Calculated properties

The lithium–fluorine complex (Li_Ga–F_i) in gallium mononitride (GaN) (charge -2, spin 1/2, about Cs symmetry, nucleus: Ga with 4 N at 1.95 to 1.97 Å, 2.66 Å from the atom with the most spin) was studied in r2SCAN on HSE06 geometries (remark: the isotropic part lacks core polarization; in a test radical the isotropic part was over 25% off the all-electron value), where its ⁶⁹Ga isotropic hyperfine coupling equals -31.9 MHz and its anisotropic part (A∥ − a_iso)/2 of the ⁶⁹Ga hyperfine interaction equals 0.74 MHz.